First-principles data

With PBEsol, we obtain for orthorhombic rubidium potassium vanadium chloride RbK₂V₃Cl₁₈ (space group Imm2, orthorhombic) an energy of mixing from KVCl6 and RbVCl6 in the F-43m structure of -0.037 meV/atom.
Calculations on orthorhombic rubidium potassium vanadium chloride Rb₂KV₃Cl₁₈ (space group Imm2, orthorhombic) with PBEsol yield an energy of mixing from KVCl6 and RbVCl6 in the F-43m structure of 0.014 meV/atom.